Computed values

- MoN (Pm-3m, cubic), neutral B interstitial, 24-atom host supercell: HSE06 density of states within about 0.4 eV of the Fermi level 0.359 states/eV per atom
- Ga3In5S2Se6 (P3m1, trigonal): r2SCAN+rVV10 formation energy -0.67 eV/atom
- Br6CdMn2, S incorporated on the Br sublattice in a sheet, 1 out of 24: LDA electron affinity 6.10 eV
- GeHf2N (11-20) surface (P6_3/mmc, hexagonal), 6.4 Å slab: HSE06 calculated band gap 0.00 eV
- TiAu2 (I4/mmm), (101) surface, 12.7 Å film: r²SCAN density of states within about 0.2 eV of the Fermi level 0.584 states/eV per atom, spin polarisation near the Fermi level 20.25 %, largest spin moment on one atom 0.639 μB
- AuInPd2Sc4 (11-20) surface (R-3m, rhombohedral), 7.1 Å slab: r²SCAN surface energy 1.19 J/m2
- GaRhY (010) surface (Pnma, orthorhombic), 6.4 Å slab: r²SCAN work function 3.53 eV
- AsP (P2_1/m, monoclinic): MS1 density of states within about 0.2 eV of the Fermi level 0.078 states/eV per atom
- CdHg2Se3 (010) surface (Cc, monoclinic), 6.5 Å slab: LDA (remark: doubtful: it includes the strain energy of another functional's geometry) surface energy 0.46 J/m2
- AlGeNi4 (Pmc2_1, orthorhombic): WC density of states within about 0.4 eV of the Fermi level 0.534 states/eV per atom
- GeScZr (001) surface (P4/nmm, tetragonal), 22.5 Å slab: r2SCAN+rVV10 (remark: doubtful: it includes the strain energy of another functional's geometry) surface energy 1.15 J/m2
- 1T-Te2Zr, K incorporated on the Zr sublattice, 1 out of 9: r²SCAN density of states within about 0.4 eV of the Fermi level 0.348 states/eV per atom
- CuLa3O6 (110) surface (P2/m, monoclinic), 12.6 Å slab: LDA (remark: doubtful: it includes the strain energy of another functional's geometry) surface energy 0.92 J/m2
- MnCo4Te6 (R-3): HSE06 (remark: not the ground state) calculated band gap 0.00 eV
- GdKS2 (11-20) surface (R-3m, rhombohedral), 4.0 Å slab: MACE-MPA-0 (machine-learned potential) surface energy 0.56 J/m2
- AsN4O4Sb3 (P1, triclinic): LDA (remark: doubtful: it includes the strain energy of another functional's geometry) energy of mixing from SbNO and AsNO in the Cc structure -1.329 meV/atom
- Al2BaSr (110) surface (Cmcm, orthorhombic), 13.1 Å slab: r2SCAN+rVV10 work function 2.76 eV
- CdIn2O4 (I4_1/amd, tetragonal), Cr incorporated on the In sublattice, 1 out of 8: HSE06 (remark: doubtful) calculated widest gap near the Fermi level 2.205 eV
- CoFe4Ga2 (R-3m, rhombohedral), Mn incorporated on the Fe sublattice (next to 3 Co, 7 Fe and 4 Ga), 1 out of 16: PBEsol (remark: doubtful) density of states within about 0.4 eV of the Fermi level 0.871 states/eV per atom, spin polarisation near the Fermi level 2.87 %, net spin moment of the cell 29.82 μB, largest spin moment on one atom 2.273 μB
- Co2Ni2Pd (R3m, rhombohedral): optB86b-vdW density of states within about 0.4 eV of the Fermi level 1.238 states/eV per atom, spin polarisation near the Fermi level -66.33 %, largest spin moment on one atom 1.736 μB
- Al6CrHf (P4/mmm, tetragonal), neutral Cr-site vacancy, 32-atom host supercell: PBEsol density of states within about 0.4 eV of the Fermi level 0.374 states/eV per atom, spin polarisation near the Fermi level 5.73 %, net spin moment of the cell 3.62 μB, largest spin moment on one atom 1.852 μB
- Mo3Se7TeW (P3m1, trigonal), Bi incorporated on the W sublattice, 1 out of 4: DSH (remark: doubtful) net spin moment of the cell 1 μB
- CoI4Rb2 (P2_1/m, monoclinic): r²SCAN lattice constant a 7.708 Å, lattice constant b 8.166 Å, lattice constant c 10.42 Å
- KCrS2 (R3m), neutral S vacancy (site 2 of 2), 28-atom cell: HSE06 calculated gap between filled and empty levels 0.254 eV, net spin moment of the cell 23 μB, largest spin moment on one atom 3.469 μB
- Fe5Co (P-3m1), (11-20) surface, 5.9 Å film: r²SCAN surface energy 2.60 J/m2
- Ta2AlC MAX phase (P63/mmc), Pt substituting for Al, 1 in 8: HSE06 density of states within about 0.4 eV of the Fermi level 0.296 states/eV per atom
- CsH (P-6m2, hexagonal), neutral Li interstitial, Cs-rich limit, 36-atom supercell: PET-OMat-S+D3(BJ) (machine-learned potential) formation energy 0.05 eV
- CsF3In (R-3, rhombohedral): PBEsol volume 20.3 Å³/atom
- Pt4Rh4V (110) surface (I4/mmm, tetragonal), 11.5 Å slab: HISS density of states within about 0.2 eV of the Fermi level 0.580 states/eV per atom
- C6Hf2Ta3V (100) surface (C2/m, monoclinic), 9.4 Å slab: PBEsol surface energy 3.77 J/m2
- Ag5Cu (P4/mmm), neutral Cu vacancy, 24-atom cell: r2SCAN+SOC density of states within about 0.4 eV of the Fermi level 0.270 states/eV per atom
- CCr5Ge3 (P6_3/mcm, hexagonal), Mo incorporated on the Cr sublattice (8-fold site), 1 out of 20: r²SCAN (remark: doubtful) substitution energy -0.79 eV